1. LiCuHfBr6 [R3, no. 146]: SCAN (remark: doubtful: it includes the strain energy of another functional's geometry) energy of mixing from Cu2HfBr6 and Li2HfBr6 in the R-3 structure 3.088 meV/atom